Calculated properties

Mn4SnN4 (space group P-43m, No. 215)
functional: PET-OMat-S (machine-learned potential)
remark: without LO-TO splitting
highest zone-center phonon frequency: 610 cm-1

Ti4Si3Ge (space group Pmmm), +2% biaxial strain in the (010) plane
functional: PBEsol
volume: 15 Å³/atom

Nb2C (space group P-3m1, No. 164), (0001) biaxial strain, ε = +0.8%
functional: PBE
remark: without LO-TO splitting
highest zone-center phonon frequency: 595 cm-1

Pd4GeSi3 (space group Cmc21, No. 36)
functional: PBEsol
formation energy: -0.6 eV/atom

Al2InGa3As6 (space group P31m, No. 157), (0001) biaxial strain, ε = +0.8%
functional: PBEsol
remark: without LO-TO splitting
highest zone-center phonon frequency: 354 cm-1

Ta3Ge5 (space group P4/mmm)
functional: LDA
remark: doubtful: it includes the strain energy of another functional's geometry
formation energy: 0.2 eV/atom

MgZn3O4 (space group Cm, No. 8), +1% uniaxial deformation along [001]
functional: PBEsol
hole mass (harmonic mean over directions): 0.609 m_e
energy relative to the unstrained cell: 0.388 meV/atom
uniaxial stress, positive in tension: 1.157 GPa

Zn3InGaO6 (space group R3m, No. 160), (0001) biaxial strain, ε = +2.4%
functional: MACE-MPA-0+D3(BJ) (machine-learned potential)
energy relative to the unstrained cell: 9.747 meV/atom
mean in-plane stress, positive in tension: 5.180 GPa

α-PbO2-type SnO2 (space group Pbcn, No. 60)
functional: PBEsol
remark: doubtful
hole mass (harmonic mean over directions): 2.209 m_e

BaSrCaMgSn2O8 (space group P3m1)
functional: r²SCAN
mean electron effective mass: 0.39 m_e

Hf2TiVO8 (space group Cm), +1% biaxial strain in the (100) plane
functional: r²SCAN
longest distance from V to its first shell of neighbours: 2.174 Å
strain normal to the (100) plane: -0.891 %

ScAsSe2Te, freestanding sheet
functional: PBE
calculated smallest direct gap: 1.269 eV

Fe3Co (space group Cmmm, No. 65), +0.75% uniaxial deformation along [001]
functional: SevenNet-l3i5 (machine-learned potential)
volume: 11 Å³/atom

L10 NiCu, -1% uniaxial deformation along [110]
functional: LDA
lattice constant a: 2.433 Å
lattice constant c: 3.521 Å
density: 9.740 g/cm³
mean distance to the nearest neighbour: 2.433 Å
shortest distance from Ni to its first shell of neighbours: 2.433 Å
longest distance from Ni to its first shell of neighbours: 2.470 Å

lithium niobite (LiNbO2), (0001) biaxial strain, ε = -0.5%
functional: PBE
static dielectric constant: 15

TaZrMo4 (space group F-43m, No. 216), pressure: 10 GPa
functional: r²SCAN
density of states within about 0.2 eV of the Fermi level: 0.568 states/eV per atom